Calculated properties

When Mg/W co-substituted Pca2₁ ZrO2 (Mg on 6.25% of cation sites, W on 6.25% of cation sites) (stress-free, one quasi-random Zr28Mg2W2O64 cell) is calculated with LDA (remark: not checked against measurements), the bulk modulus (Voigt–Reuss–Hill average) is 209 GPa and the Hill shear modulus, GH is 102 GPa.